Computed values

compound  symmetry  case  functional  remark  result
strontium iridium cobalt oxide (SrIrCoO6)  P312  (11-20) surface plane, 10.1 Å film  LDA  doubtful: it includes the strain energy of another functional's geometry  surface energy per unit area 1.35 J m-2
lithium barium bismuth antimonide (Li4BaBiSb)  P2/m  -  PBEsol  -  hole effective mass (harmonic mean over directions) 0.262 m₀; E_mix (ref. Li4BaBi2 and Li4BaSb2, both R-3m) 1.006 meV/atom
hafnium titanium selenide (Hf3Ti2Se10)  P-3m1  iodine on the selenium site (I(Se)) (site 3 of 5), 1 in 30  r2SCAN+D3(BJ)  -  ΔE_sub 0.53 eV
intermetallic Ta2VRh3Ni6  C2/m  -  PET-OMat-S (machine-learned potential)  -  bulk modulus B 220 GPa
intermetallic Ta3W5  Im-3m  neutral tungsten on the tantalum site (W(Ta)), 32-atom cell, W-rich  PBEsol  -  formation enthalpy -0.23 eV
AlGeO3  P-31m  -  PBEsol  -  average high-frequency dielectric constant 3.559; direction-averaged n(0) 1.887; extraordinary minus ordinary refractive index 0.102
KPtO6I  P312  (11-20) surface plane, 5.2 Å film  HSE06  -  E_vac − E_CBM 4.32 eV
Mg2MnIBr5  Cm  -  SevenNet-l3i5 (machine-learned potential)  doubtful: it includes the strain energy of another functional's geometry  E_mix (ref. Mg2MnI6 and Mg2MnBr6, both P-31m) 6.095 meV/atom
zirconium gallium oxide (Zr3GaO)  Cmcm  -  LDA  -  theoretical electronic band gap 0.00 eV
intermetallic Au5Ag6Ga  Immm  (001) surface plane, 17.9 Å film  r2SCAN  -  surface energy per unit area 1.00 J m-2
intermetallic Zr2Pd4ZnAl  P-3m1  cobalt on the palladium site (Co(Pd)) (next to 4 Pd, 3 Zn and 4 Zr), 1 in 16  HSE06  -  electronic DOS in a window of about ±0.4 eV centered on the Fermi energy 0.471 states/eV per atom
indium aluminum antimonide (In2Al5Sb7)  I-4m2  -  HSE06  -  theoretical widest DOS gap near the Fermi level E_F 1.641 eV; theoretical energy gap between occupied and unoccupied states 1.641 eV